Calculated properties

formula; system; method; remark; isotropic ⁵⁷Fe hyperfine coupling constant A_iso [MHz]; ⁵⁷Fe dipolar hyperfine parameter A_dip (A∥ = A_iso + 2A_dip) [MHz]
silicon; nearest-neighbor Fe_i–Zn_Si pair, charge 0, spin 2, about Cs symmetry, nucleus: Fe with 1 Zn at 2.41 Å and 9 Si at 2.48 to 2.91 Å, part of the defect and with the most spin; PBEsol on HSE06 geometries; "transition-metal guests' couplings missed their lab check; the orbital term is left out, and may be large"; -7.58; -0.66